DFT results

Re2NiOs intermetallic [Cmcm] / r²SCAN / volume 13 Å³ per atom
Hf2OsTe2 [R-3m] / r²SCAN / volume 26 Å³ per atom